First-principles data

Formula  Space group  Theory  Result
Co3Al4  R-3m  r2SCAN meta-GGA  magnetisation 0.41 T; spin polarisation at Fermi level -24 %
TaV2Fe3  P4/mmm  r2SCAN meta-GGA  wavelength (dip in reflectance) 550 nm; reflectance (dip in reflectance) 48 %
Cs3UF8  P6_3mc  r2SCAN+U  mean Bader basin volume (Cs) 35.3 Å³; mean Bader basin volume (U) 15.1 Å³; mean Bader basin volume (F) 16.8 Å³
YZr5Al3  P63/mcm  r2SCAN meta-GGA  unscreened plasma energy of free electrons 3.09 eV; least unscreened plasma energy over polarisations 2.91 eV; lowest plasmon 15.08 eV; sunlight absorbed by an opaque piece 46 %; daylight through a 10 nm film 22 %; width of hyperbolic range 0.00 eV